orthorhombic Li2BeSiS4 (No. 31) by r²SCAN => reflectance at 58.4 nm by TDDFT 9.8 %, reflectance at 30.4 nm by TDDFT 0.20 %, depth of absorption at 58.4 nm by TDDFT 20.0 nm, depth of absorption at 30.4 nm by TDDFT 370.5 nm, depth of absorption at 30.4 nm over that at 58.4 nm 18.5
orthorhombic GeS (No. 62) by DD-r2SCANH with spin-orbit coupling => excess of the least direct gap over the band gap by DD-r2SCANH 0.00 eV
hexagonal ordered Sr0.5Ca0.5As (No. 189) by r2SCAN+rVV10 (remark: without LO-TO splitting) => top optical phonon 240 cm-1
monoclinic KCuP2Se5 (No. 14) by r2SCAN+rVV10 => net moment 0.00 μB/atom